## NaBiF6 (space group R-3, no. 148), Mg_Na, 1 of 4 replaced
r²SCAN+D3(BJ) results
calculated largest E_g near the Fermi energy: 4.777 eV
calculated energy gap between occupied and unoccupied states: 0.000 eV